DFT results

Sc at the Hf position (ScHf) in HfO2 (hafnia) [P4_2/nmc, #137] was studied in hybrid DFT (HSE06), where its (−/+) charge transition level above the VBM equals 1.48 eV and its (−/+) charge transition level below the CBM equals 4.89 eV.
A vacant Mg site (VMg) in magnesium metagermanate ilmenite was studied in r²SCAN with HSE06 band edges (remark: further charges may be stable), where its (2−/−) charge transition level above the VBM equals 2.30 eV and its (2−/−) charge transition level below the CBM equals 3.64 eV.
a (010)-oriented H-type lanthanum disilicate surface [P-1, #2] (terminated by O over SiO, from the bulk band edges) was studied in hybrid DFT (HSE06), where its ionization potential equals 7.95 eV.
A Si–O defect pair (SiN–ON) in beta-silicon nitride [P6_3/m, #176] was studied in DFT (r2SCAN) (remark: some electrons of O_N–Si_N(-4) may be the host's own; O_N–Si_N(-4) may not be converged), where its metastable (4−/3−) charge transition level above the VBM equals 4.41 eV.
a (010)-oriented NbSi surface [Cmcm, #63] (terminated by Si over Nb) was studied in DFT (r2SCAN), where its change in distance of the outermost Si atoms from the slab midplane on relaxation equals 0.01 angstrom.
Within hybrid DFT (HSE06), Zr on La's site in La3SbO3 [C2/m] (site 4i at 0.13 0 0.9) is found to have a (0/+) charge transition level above the VBM of 0.69 eV, a (0/+) charge transition level below the CBM of 0.60 eV, a (−/0) charge transition level above the VBM of 0.93 eV, a (−/0) charge transition level below the CBM of 0.37 eV, a (2−/−) charge transition level above the VBM of 0.94 eV and a (2−/−) charge transition level below the CBM of 0.36 eV.
a (110)-oriented Cu2HgGeSeS3 surface [Cm, #8] (terminated by half a layer of Hg over S, from the bulk band edges) was studied in DFT (r2SCAN), where its EA equals 4.84 eV.
N on O's site in CuNbO3 [P21/c] (site 4e at 0.05 0.06 0.81) was studied in r²SCAN with HSE06 band edges, where its zero-phonon line (ZPL) for hole capture at q = -1 equals 1.12 eV, its E_rel (h⁺ capture at q = -1) equals 0.30 eV, its average phonon energy for hole capture in charge state -1 equals 36 meV, its crossing-point barrier for nonradiative multiphonon hole capture by the center in charge state -1 equals 0.55 eV, its Eem (radiative h⁺ capture, initial charge -1) equals 0.82 eV and its FWHM at 300 K of the luminescence from hole capture by a centre of charge -1 equals 0.32 eV.
a (10-10)-oriented hcp cobalt surface (terminated by Co over Co) was studied in DFT (r2SCAN), where its change in distance of the outermost Co atoms from the slab midplane on relaxation equals -0.08 angstrom.
F on O's site in Hf3ZrO8 [P-1] (site 2i at 0.43 0.35 0.83, in the growth that favours it most) was studied in r²SCAN with HSE06 band edges (remark: further charges may be stable), where its defect formation energy E^f for a mid-gap Fermi level equals -1.45 eV.
a (110)-oriented AgSbO(SeO3)2 surface [Cmcm, #63] (terminated by O over half a layer of Ag, Se and 3 O, from the bulk band edges) was studied in hybrid DFT (HSE06), where its EA equals 3.73 eV.
Within r²SCAN with HSE06 band edges, V on Zn's site in BaZn3V2O8(OH)2 [R-3m] (in the growth that favours it most) (remark: By its imaginary polar vibration the perfect crystal would distort at 0 K, and these numbers are for the undistorted form) is found to have a charge-state +3 formation energy (EF at the VB maximum) of -5.70 eV, a charge-state +2 formation energy (EF at the VB maximum) of -4.22 eV, a charge-state +1 formation energy (EF at the VB maximum) of -2.17 eV, a charge-state 0 formation energy (EF at the VB maximum) of 1.14 eV and a charge-state -1 formation energy (EF at the VB maximum) of 5.17 eV.
SiSe (silicon monoselenide) [Cmc2_1, #36] was studied in hybrid DFT (HSE06), where its theoretical band gap energy Eg of the free-standing monolayer equals 1.24 eV.
a (001)-oriented Mg7In surface [I4/mmm, #139] (terminated by MgIn over 2 Mg and, on the other side, terminated by 2 Mg over 2 Mg and 2 Mg) was studied in DFT (r2SCAN), where its averaged surface energy E_surf equals 0.77 J/m² and its mean tensile surface stress τ (in-plane average) equals 0.9 N/m.
Within DFT (r2SCAN), a (21-30)-oriented 2H-silver indium oxide surface [P6_3/mmc, #194] (terminated by AgO2 over 2 In) is found to have an isotropic surface stress f (tensile positive) of 0.5 N/m.
The (010) surface of Sr8Mn2FeN8 [C2/m] (ending in Sr8Mn2FeN8 over Sr8Mn2FeN8) was studied in DFT (r2SCAN), where its local magnetic moment of the topmost Mn atoms equals 0.41 Bohr magnetons and its local magnetic moment of the topmost Fe atoms equals 2.55 Bohr magnetons.
Within r²SCAN with HSE06 band edges, a La-on-Mg antisite defect (LaMg) in double perovskite lanthanum magnesium titanate (under the most favorable growth conditions for the defect) (remark: further charges may be stable) is found to have a charge-state +1 formation energy (EF at the VB maximum) of -1.45 eV.
a (100)-oriented Mg14CdZnO16 surface [Pmmm, #47] (terminated by Mg8O8 over Mg6CdZnO8 and, on the other side, terminated by Mg6CdZnO8 over Mg8O8) was studied in DFT (r2SCAN), where its averaged surface energy E_surf equals 0.96 J/m², its energy of the lowest unoccupied surface state below the CBM equals 1.01 eV and its mean tensile surface stress τ (in-plane average) equals 3.6 N/m.
A neutral vacant Cu site (VCu) in Sr2Cu2O5 [Pbam, #55] (μ_Cu at the Cu-rich limit) was studied in DFT (r2SCAN), where its defect formation enthalpy ΔHf equals 3.00 eV.
Within r²SCAN+rVV10, a (110)-oriented Pd(SO4)2 surface [C2/m, #12] (terminated by O over O and S) is found to have a change in distance of the outermost O atoms from the slab midplane on relaxation of 0.01 angstrom.
Within DFT (r2SCAN), a (001)-oriented Y2AgAu3Al4 surface [P-4m2, #115] (terminated by half a layer of AgAu over Al) is found to have a surface energy σ of 1.40 J/m².
Fe as a dilute alloying solute in TiCuGe [Pnma, #62] was studied in DFT (r2SCAN) (remark: it replaces Cu; with a chemical potential of -0.05 eV for the replaced atom), where its ΔH_sol (elemental solute reference) equals -0.09 eV.
The (101) surface of Sr6Bi3O2 [I4/mmm] (ending in Sr over O) was studied in r²SCAN+rVV10, where its change in distance of the outermost Sr atoms from the slab midplane on relaxation equals -0.01 angstrom.
Within r²SCAN+rVV10, a (001)-oriented LaYTe3 surface [Cmcm, #63] (terminated by half a layer of LaTe over Te) is found to have a change in distance of the outermost La atoms from the slab midplane on relaxation of -0.73 angstrom and a change in distance of the outermost Te atoms from the slab midplane on relaxation of 0.19 angstrom.